Computed values

Task: estimate the PW6B95-D3(BJ)//ωB97X-D3(BJ) result for the product adduct in the gas-phase ligand-exchange reaction of WH2Cl4 with AlH3 to give WH3Cl3 and AlH2Cl (spin-zero state) (remark: not checked against measurements).
Answer: enthalpy at 298 K relative to the separated reactants -231.6 kJ/mol

Q: What does PBEsol on HSE06 geometries give for Co incorporated on the Zr sublattice in monoclinic ZrO2 (charge -1, spin 2, about C1 symmetry, nucleus: Zr with 7 O at 2.05 to 2.29 Å, 3.82 Å from the atom with the most spin) (remark: hardly checked against measurements for such a metal; the isotropic part lacks core polarization)?
A: The axial ⁹¹Zr hyperfine coupling b (A∥ = a + 2b) is -0.78 MHz.

Q: What does DFT-r2SCAN give for a single-layer NbOI2 sheet with the NbOI2-type lattice (ε = -2% along the halide-bridged direction, metal-oxygen chain axis held fixed, relaxed from a polar initial structure) (remark: not checked against measurements)?
A: The 2D stress along the metal-oxygen chain axis (positive if tensile) is -0.09 N/m and the 2D stress along the halogen-bridged axis (positive if tensile) is -1.51 N/m.

Task: estimate the transition-state theory on rev-vdW-DF2 on r²SCAN+rVV10 geometries result for one B atom on free-standing monolayer 1H-WSe2 with two Se vacancies, one in each face and as close as they can be (remark: not checked against measurements; bonds of the sheet break open; only between two bound sites, not for getting free; leaving the opening costs more; rough, by a factor of ten or more; no tunnelling).
Answer: log10 of the rate of crossing the barrier through the sheet in s⁻¹ (from where it lands, 25 °C) 4.3 and log10 of the rate of crossing the barrier through the sheet in s⁻¹ (from where it lands, 400 °C) 9.1

Q: What does rev-vdW-DF2 give for an ordered monolayer of the carboxylic acid C12H22O2 (R-COOH → RCOO* + ½ H2, R = undec-10-enyl) on clean (110) facet of NiAl (packing density 3.46 molecules/nm², 2 per supercell) (remark: this kind of calculation missed its lab check; such tilts were far too large)?
A: The mean tilt of the tails from the surface normal is 52 degrees.

Task: estimate the r²SCAN on r²SCAN+rVV10 geometries result for reacted Hf(OMe)4 (turned into C4H13HfO4 (with H from the slab, on O)) on amorphous SiO2 with 2.1 OSiMe3 and 2.1 OH per nm² (coverage 0.69 per nm²) (remark: one small patch, and a learned potential made the glass; the surface is metastable, as it has a lower form; other products may be lower).
Answer: shift of the vacuum level by the adsorbate (relative to the adsorbate-free surface) -0.04 eV

Task: estimate the HSE06 on r²SCAN geometries result for a Zn atom (bonded to 4 O; 3.72 Å from the defect) at interstitial H (charge -1; as a hydroxyl; nearest metals Zn at 2.4 Å, Zn at 2.4 Å, Zn at 2.7 Å, Zn at 2.7 Å and Zn at 3.0 Å) in amorphous In-Zn oxide (In:Zn = 1:5) (remark: such values missed their lab check; a learned potential made the glass; it may ionize in a larger cell; metals trap two of the electrons, and in HSE06 such forms are almost never as stable as charge +1; includes a lasting rearrangement of the glass).
Answer: quadrupole coupling C_Q of ⁶⁷Zn -26.1 MHz

Task: estimate the LAK on r²SCAN geometries result for an O atom (bonded to 3 In and 1 Zn; 3.93 Å from the defect) at an O vacancy with one H 2.0 Å away (charge -1; as H on metal; the missing O was bonded to 3 In and 1 Ga; the metals nearest to the vacant site are Ga at 1.8 Å, In at 1.8 Å, In at 2.2 Å, In at 2.4 Å and Ga at 3.8 Å) in amorphous InGaZnO_x (In/Ga/Zn molar ratio 3/2/1) (remark: such values missed their lab check; a learned potential made the glass; it may ionize in a larger cell; metals trap two of the electrons, and in HSE06 such forms are almost never as stable as charge +1).
Answer: quadrupole coupling C_Q of ¹⁷O 3.08 MHz